According to r2SCAN, a germanium atom occupying an aluminum lattice site in AlPd₂La₅ (Fmmm, #69) (1-in-4 replacement) has a lattice constant a of 11.59 Å, a lattice constant b of 11.58 Å, a lattice constant c of 13.74 Å, a mean distance from the doped site to its 10 nearest neighbours of 3.382 Å and a change in volume per atom of -0.652 %. At the DD-r²SCANH level, a neutral arsenic vacancy defect in CaKAs (P4/nmm, #129) (periodic cell with 24 atoms) (remark: doubtful) shows a theoretical widest gap near the Fermi level of 0.865 eV. At the PBEsol level, a silicon atom occupying a tin lattice site in SnIn₃Au₃ (R-3, #148) (1-in-4 replacement) shows a density of states within about 0.4 eV of the Fermi level of 0.384 states/eV per atom. At the r2SCAN level, a (001)-oriented surface of InAg₈Au₂ (C2/m, #12) (film 12.5 angstroms in thickness) shows a density of states within about 0.2 eV of the Fermi level of 0.268 states/eV per atom. At the r2SCAN level, a neutral copper vacancy defect (next to 6 Cu and 6 Zn) in Zn₄Cu₇Ni (P-1, #2) (periodic cell with 24 atoms) shows a density of states within about 0.4 eV of the Fermi level of 0.328 states/eV per atom. At the HSE06 level, the (100) surface of Pd3Au3Cu2 (Immm) (7.8 Å film) shows a theoretical band gap of 0.0 eV. At the HSE06 level, a (10-10)-oriented surface of Ni₃MnMg₂ (P6₃/mmc, #194) (film 8.4 angstroms in thickness) (remark: doubtful: it includes the strain energy of another functional's geometry) shows a surface energy of 1.4 J/m². According to v2-sregTM, a silicon atom occupying a gallium lattice site (next to 4 N) in AlGa₃N₃As (Cm, #8) (5.56% Si doping) has a density of states within about 0.4 eV of the Fermi level of 0.060 states/eV per atom. According to r²SCAN+rVV10, neutral antisite vanadium on the cobalt sublattice in VCoS₃ (P2₁/m, #11) (periodic cell with 30 atoms) (remark: doubtful) has a density of states within about 0.4 eV of the Fermi level of 0.404 states/eV per atom, a spin polarisation near the Fermi level of 38.92 %, a net spin moment of the cell of 8.005 μB and a largest spin moment on one atom of 1.686 μB. At the r²SCAN+SOC level, ordered IrIn₀.₅Ga₀.₅ (P4/mmm, #123) shows an energy of formation of -0.3 eV per atom. According to LDA, Zn₅Cu₄ (I4/mmm, #139) has a density of states within about 0.4 eV of the Fermi level of 0.233 states/eV per atom. According to PBEsol, CoAgCs₂I₄Cl₂ (C2/m, #12) has a volume of 34 Å³ per atom.